{"formula": "cubic FeAl₂", "sg": "Fd3̄m", "xc": "GGA-PBEsol", "lattice constant a [angstrom]": 10.81}
{"formula": "orthorhombic WSi₃O₈", "sg": "Immm", "xc": "HSE06", "theoretical bandgap energy [eV]": 1.38}
{"formula": "monoclinic BiSb₇S₁₂", "sg": "Pm", "xc": "HSE06+D3", "ΔH_mix relative to Sb₂S₃ (Pnma) and Bi₂S₃ (Pnma) [meV atom⁻¹]": 2.440}
{"formula": "tetragonal HfMn₂P₂", "sg": "I4/mmm", "case": "(100) slab, film thickness 7.6 Å", "xc": "LDA", "remark": "doubtful", "surface energy per unit area [J m-2]": 2.90}
{"formula": "tetragonal MgYGe", "sg": "I4/mmm", "case": "Sn atom occupying a Ge lattice site, 1/10 substitution", "xc": "r2SCAN+SOC", "mean density of states in a window of roughly ±0.4 eV centred on E_F [states/eV per atom]": 0.317}
{"formula": "RhCo", "sg": "P-3m1", "case": "(10-10) surface, 6.8 Å film", "xc": "SOGGA", "remark": "doubtful: it includes the strain energy of another functional's geometry", "surface energy per unit area [J m-2]": 2.80}
{"formula": "L12 titanium trialuminide", "sg": "Pm3̄m", "case": "Hf atom occupying a Ti lattice site, 1/8 substitution", "xc": "LDA", "mean density of states in a window of roughly ±0.4 eV centred on E_F [states/eV per atom]": 0.547}
{"formula": "rhombohedral FeRh₄Si₂", "sg": "R3̄m", "xc": "GGA-PBEsol", "mean density of states in a window of roughly ±0.2 eV centred on E_F [states/eV per atom]": 0.358, "spin polarization P close to the Fermi level [%]": -0.31, "largest on-site spin moment [μB]": 3.077}